DFT (r2SCAN) gives tetragonal Bi3O4I (P4/mmm, tetragonal) a formation energy of -1.25 eV per atom.
optPBE-vdW predicts that triclinic Ag4TiGeS6 (P1, triclinic) has a formation energy of -0.54 eV per atom.
MACE-MPA-0 (machine-learned potential) predicts that orthorhombic Mg4BeSe2Te3 (Imm2, orthorhombic) has a formation energy of -0.91 eV per atom.
DFT (LDA) predicts that cubic Ag2In (Fd-3m, cubic) has a formation energy of 0.03 eV per atom.
AM05 predicts that tetragonal Ta2VRh (P4/mmm, tetragonal) has a formation energy of -0.29 eV per atom.
MS2 gives trigonal ordered Mg0.75Hg0.25Se0.5Te0.5 (P3m1, trigonal) (remark: doubtful: it includes the strain energy of another functional's geometry) a formation energy of -0.90 eV per atom.
SevenNet-0 (machine-learned potential) predicts that monoclinic ordered Sr0.5Ca0.5Al2O4 (Pm, monoclinic) has a formation energy of -3.04 eV per atom.
hybrid DFT (HSE06) predicts that tetragonal Ni5Li (P4/mmm, tetragonal) has a formation energy of 0.02 eV per atom.
hybrid DFT (HSE06) gives tetragonal SrPbWMoO8 (I-4, tetragonal) a formation energy of -2.23 eV per atom.
DFT-PBEsol predicts that rhombohedral KInS2 (R-3m, rhombohedral) has a formation energy of -0.94 eV per atom.
hybrid DFT (HSE06) gives orthorhombic Y2CoRu3P4 (C222, orthorhombic) a formation energy of -1.15 eV per atom.
optB86b-vdW gives tetragonal BeCuAgSnTe4 (I-4, tetragonal) a formation energy of -0.15 eV per atom.
DFT (LDA) gives Al2SiSe (I-42d) a formation energy of -0.28 eV per atom.
DFT (LDA) gives Sr5Sb2OTe (P4/mmm) a formation energy of -1.72 eV per atom.
MACE-MPA-0 (machine-learned potential) predicts that trigonal Be3Hg5S6Se2 (P3m1, trigonal) has a formation energy of -0.32 eV per atom.
DFT (r2SCAN) predicts that trigonal YLiSe2 (P-3m1, trigonal) has a formation energy of -1.95 eV per atom.
rVV10 predicts that tetragonal Ti2Ge (I4/mcm, tetragonal) (remark: doubtful: it includes the strain energy of another functional's geometry) has a formation energy of -0.48 eV per atom.
MACE-MPA-0 (machine-learned potential) predicts that rhombohedral SrPtAuZn (R3m, rhombohedral) has a formation energy of -0.64 eV per atom.
rVV10 predicts that Sb2Te (P4/nmm) has a formation energy of 0.19 eV per atom.
DFT-PBEsol gives trigonal CaPbWO6 (P312, trigonal) a formation energy of -1.96 eV per atom.
PET-OMAD-S (machine-learned potential) gives rhombohedral In4PNSb2 (R3m, rhombohedral) a formation energy of 0.14 eV per atom.
SCAN gives BaSrBiAsO6 (R3) a formation energy of -2.16 eV per atom.
hybrid DFT (HSE06) predicts that monoclinic Al3InN2PAs (Cm, monoclinic) has a formation energy of -0.36 eV per atom.
MS1 gives Ag8TeF6 (R-3) (remark: doubtful: it includes the strain energy of another functional's geometry) a formation energy of -0.77 eV per atom.
PET-MAD-S 1.6 (machine-learned potential) predicts that orthorhombic YTeF (Cmcm, orthorhombic) has a formation energy of -2.96 eV per atom.
DFT (r2SCAN) predicts that tetragonal Pd2NiSn (P4/mmm, tetragonal) has a formation energy of -0.33 eV per atom.
rMS-RPBEl predicts that trigonal Ba3Al2MoO9 (P-3m1, trigonal) has a formation energy of -2.57 eV per atom.
hybrid DFT (HSE06) predicts that tetragonal BaMn2SbAs (I4mm, tetragonal) (remark: not the ground state; doubtful: it relaxed to a cell whose proportions differ from the given one's by over 8%) has a formation energy of -0.77 eV per atom.
SCAN gives tetragonal As2O2Se (I4/mmm, tetragonal) a formation energy of -0.52 eV per atom.
PET-OMAD-S (machine-learned potential) predicts that rhombohedral CdTl4P4S (R3m, rhombohedral) has a formation energy of 0.06 eV per atom.
DFT (r2SCAN) predicts that CuZn2AlS4 (I-4) has a formation energy of -0.99 eV per atom.
PET-MAD-S 1.6 (machine-learned potential) predicts that BaScCuSe3 (Cmcm) has a formation energy of -1.75 eV per atom.